Computed values

Calculations on Ni3Co4Pt (#25) with PBEsol yield an electronic density of states near the Fermi level (within about 0.4 eV) of 1.171 states/eV per atom, a spin polarisation near the Fermi level of -62.65 % and a largest local magnetic moment (spin contribution) of 1.774 μB.

Calculations on Pd8GaTe2 (P-1) with PBEsol (remark: doubtful: it relaxed to a cell whose proportions differ from the given one's by over 8%) yield an electronic density of states near the Fermi level (within about 0.4 eV) of 0.422 states/eV per atom, a Voigt–Reuss–Hill shear modulus of 29.66 GPa, a polycrystalline Young's modulus (Hill) of 83.72 GPa, an isotropic Poisson ratio (VRH) of 0.411, a vL (polycrystal) of 4.239 km/s and a S-wave velocity of the polycrystalline material of 1.644 km/s.

Calculations on Zn_{Ga} in BiGa2Sr5 (#69) (on 1 of 8 sublattice sites) with PBEsol (remark: doubtful: the average over energy may be far from the value at the Fermi level itself, and can even change the other way) yield an electronic density of states near the Fermi level (within about 0.4 eV) of 0.837 states/eV per atom.

With HSE06, we obtain for V_{Mo}⁰ (next to 4 Mo and 4 Ta) in Mo3Ta5 (#25) (supercell of 32 atoms) an electronic density of states near the Fermi level (within about 0.4 eV) of 0.731 states/eV per atom.